Simulation summary

r2SCAN+rVV10 run on tetragonal CaRuO₄ [I4₁/amd, No. 141], Hᵢ[0] defect, 48-atom supercell finished: computed widest gap near the Fermi level = 0.767 eV, computed gap between filled and empty levels = 0.767 eV
PBEsol+DMFT run on cubic Ti₂CrIr(110) surface [Fm3̄m, No. 225], film 4.3 angstroms in thickness finished: largest lasting moment of a d shell in the paramagnet = 3.698 μB, largest instantaneous moment of a d shell = 3.907 μB
GGA-PBEsol run on orthorhombic MgCu₂SnSe₄ [Pmn2₁, No. 31], Cd(Cu) defect, 1/8 substitution finished: substitution energy = -0.04 eV
r²SCAN run on orthorhombic La₂PdCu₃ [Fmmm, No. 69], Pd(La)[0] defect (next to 8 Cu and 4 Pd), vs. pure elements, 36 atoms/cell (remark: doubtful) finished: formation energy = 2.18 eV
HSE run on tetragonal Nb₄Ir₄Ga₂BiSb [I4̄, No. 82] (remark: doubtful) finished: electron effective mass = 0.28 electron masses
r2SCAN+rVV10 run on tetragonal Rb₂CrCl₄(100) surface [I4/mmm, No. 139], film 7.4 angstroms in thickness (remark: doubtful: it includes the strain energy of another functional's geometry) finished: surface energy = 0.31 J/m²
GGA-PBEsol run on monoclinic CsLiCd₃O₄ [Cm, No. 8] finished: electron effective mass = 0.23 electron masses
GGA-PBEsol run on monoclinic Zr₁₀IrSb₅ [C2, No. 5], Sc(Zr) defect (site 4 of 6), 1/20 substitution finished: substitution energy = -0.09 eV
vdW-DF-cx run on rhombohedral RbTlI₂ [R3̄m, No. 166], Pb(Tl) defect, 1/7 substitution finished: net spin moment of the cell = 1 μB, largest spin moment on one atom = 0.568 μB
r2SCAN+rVV10 run on scheelite HfGeO₄(101) surface, film 8.8 angstroms in thickness finished: surface energy = 2.06 J/m²
r²SCAN run on monoclinic ordered Hf₀.₅Zr₀.₅N(010) surface [C2/m, No. 12], film 6.3 angstroms in thickness finished: surface energy = 2.58 J/m²
vdW-DF3-opt2 run on orthorhombic ordered In₀.₅Al₀.₅P₀.₇₅As₀.₂₅ [Cmm2, No. 35], Al(In)[0] defect, vs. pure elements, 32 atoms/cell finished: formation energy = -0.84 eV
GGA-PBEsol run on orthorhombic Sr₃SSe₂(010) surface [Immm, No. 71], film 6.1 angstroms in thickness finished: electron affinity = 2.17 eV
MACE-MPA-0 (machine-learned potential) run on rhombohedral Co₃Ag₂Cu₂ [R3m, No. 160] finished: shear modulus (Hill average) = 49.78 GPa, Young's modulus (Hill average) = 132.6 GPa, elastic constant C11 = 235.0 GPa, elastic constant C12 = 113.4 GPa, elastic constant C13 = 71.75 GPa, elastic constant C33 = 210.2 GPa
rev-vdW-DF2 run on tetragonal CaMgY₂ [P4/mmm, No. 123] finished: density of states within about 0.2 eV of the Fermi level = 1.204 states/eV per atom, mean Fermi velocity = 1.759 10⁵ m/s
r²SCAN run on trigonal AgAl₅ [P3m1, No. 156], V(Al)[0] defect (site 2 of 10), 48-atom supercell finished: density of states within about 0.4 eV of the Fermi level = 0.347 states/eV per atom
r²SCAN run on KFeAs [P4/nmm] (remark: doubtful: it includes the strain energy of another functional's geometry) finished: formation energy = -0.17 eV per atom
r²SCAN run on VWCr2 [Fm-3m], (110) surface, 8.3 Å film finished: computed band gap = 0.00 eV
DFT-LDA run on tetragonal CaRuRhC₂ [I4̄m2, No. 119], Mn(Ru) defect, 1/5 substitution (remark: doubtful: it includes the strain energy of another functional's geometry) finished: substitution energy = -0.62 eV
rVV10 run on hexagonal WTe₂ [P6̄m2, No. 187], two-dimensional (2D) nanosheet, thickness of 2 layers finished: electron affinity = 3.83 eV
HSEsol run on trigonal LiLuTe₂(112̄0) surface [P3̄m1, No. 164], film 4.2 angstroms in thickness finished: electron affinity = 3.70 eV
r²SCAN run on triclinic ordered Rb₄Si₀.₅Ge₀.₅O₄ [P1, No. 1] finished: electron effective mass = 0.42 electron masses
MACE-MPA-0 (machine-learned potential) run on orthorhombic Cs₂RbMnO₄ [Imm2, No. 44] (remark: without LO-TO splitting) finished: highest zone-center phonon = 748 cm⁻¹
HSE06+D3(BJ) run on tetragonal FeRhSe₂ [P4̄m2, No. 115] finished: computed band gap = 0.00 eV
r²SCAN run on cubic ZrCoNiSn(110) surface [F4̄3m, No. 216], film 8.8 angstroms in thickness finished: mean distance to the nearest neighbour = 2.561 Å, distance between the film's outermost nuclei = 6.841 Å, shortest distance between two atoms = 2.496 Å
HSE run on NpPd2Si2 [I4/mmm] (remark: not the ground state) finished: computed band gap = 0.00 eV
r2SCAN+D3(BJ) run on ZrTe2S [P21/m] finished: mean distance from S to its nearest neighbour = 2.598 Å, mean distance from Te to its nearest neighbour = 2.827 Å
HSE run on Zr2SiGeO8 [I-4m2] finished: formation energy = -3.02 eV per atom
GGA-PBEsol run on tetragonal Co₈Sn [I4/mmm, No. 139] (remark: without LO-TO splitting) finished: highest zone-center phonon = 300 cm⁻¹
HSEsol run on Rb2Au2SeTe [Amm2], (010) surface, 7.0 Å film (remark: doubtful: the cells may differ in a second way, such as a distortion that only some of them made, so their differences needn't come from the stated change) finished: ionization energy = 5.06 eV
vdW-DF-cx run on orthorhombic HfCoSi₃ [Cmmm, No. 65] finished: density of states within about 0.2 eV of the Fermi level = 0.278 states/eV per atom
rVV10 run on monoclinic SrBi₂O₄ [C2/m, No. 12], As(O) defect (site 3 of 4), 1/16 substitution finished: net spin moment of the cell = 1 μB, largest spin moment on one atom = 0.423 μB